Computed values

We ran PET-OMAD-S (machine-learned potential) on a sheet of Pd2TeSe2S and found that its formation energy per atom is -0.20 eV/atom.
When Ga2AlAs3 (Cm) is calculated with optB88-vdW (remark: doubtful: it includes the strain energy of another functional's geometry), the formation energy per atom is -0.42 eV/atom.